Compound; Space group; Functional; Shear modulus (Hill average) [GPa]; Young's modulus (Hill average) [GPa]; Highest zone-centre vibration of the computed cell [cm⁻¹]; Poisson's ratio (Hill average); Longitudinal speed of sound in a polycrystal [km/s]; Transverse speed of sound in a polycrystal [km/s]
CsRbSr2Cl6; Cmmm; PET-OMat-S+D3(BJ) (machine-learned potential); 9.42; 24.70; 237.0; 0.311; 3.428; 1.794